DFT results

1. LiRhSi (P63/mmc): DFT (r2SCAN) calculated energy band gap 0.00 eV
2. KOH·2H₂O (P4mm): DFT (PBEsol) calculated energy band gap 4.76 eV
3. ThSiS (I4/mmm): DFT (r2SCAN) calculated energy band gap 0.00 eV
4. Ca₄La₂CTe₅ (P3̄m1): r²SCAN+rVV10 calculated energy band gap 0.47 eV